When RhPd$_6$Cu (P4/mmm) is calculated with r2SCAN meta-GGA, the mean net atomic charge of Rh from Bader analysis is 0.15 e, the mean net atomic charge of Pd from Bader analysis is -0.07 e and the mean net atomic charge of Cu from Bader analysis is 0.28 e.

When Ag$_2$GeTe$_3$ (Imm2) is calculated with r2SCAN+rVV10, the shortest Ge–Te bond length is 2.57 Å and the shortest Ag–Te bond length is 2.73 Å.

We ran r2SCAN+rVV10 on BaSrCa2Sb2O (I4mm) and found that its formation energy from the elements is -1.9 eV atom⁻¹.

We ran r2SCAN meta-GGA on RbLiS (P4/nmm) and found that its elastic constant C$_{11}$ is 53.1 GPa, its elastic constant C$_{12}$ is 14.1 GPa, its elastic constant C$_{13}$ is 17.7 GPa, its elastic constant C$_{33}$ is 40.4 GPa, its elastic constant C$_{44}$ is 12.6 GPa and its elastic constant C$_{66}$ is 28.5 GPa.

We ran r2SCAN+U+rVV10 on CuMn5Br12 (C2/m) and found that its 3d-projected electron count per Cu site in the occupied bands is 9.5, its centroid of the occupied Cu 3d PDOS (E$_{VBM}$ = 0) is -2.30 eV, its 3d-projected electron count per Mn site in the occupied bands is 5.2, its centroid of the occupied Mn 3d PDOS (E$_{VBM}$ = 0) is -3.39 eV, its 4p-projected electron count per Br site in the occupied bands is 5.5 and its centroid of the occupied Br 4p PDOS (E$_{VBM}$ = 0) is -2.40 eV.

We ran r2SCAN meta-GGA on LiV$_3$O$_8$ (P2$_1$/m) and found that its mean net atomic charge of Li from Bader analysis is 0.93 e, its mean net atomic charge of V from Bader analysis is 2.32 e and its mean net atomic charge of O from Bader analysis is -0.98 e.

When Sr$_2$Rh$_2$Cd (Immm) is calculated with r2SCAN meta-GGA, the g(E$_F$) is 0.56 per eV per atom.

We ran r2SCAN meta-GGA on K$_5$(PO$_4$)F$_2$ (Amm2) and found that its hole effective mass along the a axis is 2.5 m0.